First-principles data

| formula | symmetry | system | functional | conduction-band effective mass [m_e] |
|---|---|---|---|---|
| ordered Cd$_{0.2}$Mg$_{0.8}$S | R3m | - | r2SCAN | 0.28 |
| Li2PbGeS4 | I-4 | -2% biaxial strain in the (001) plane | PBE+D3(BJ) | 0.86 |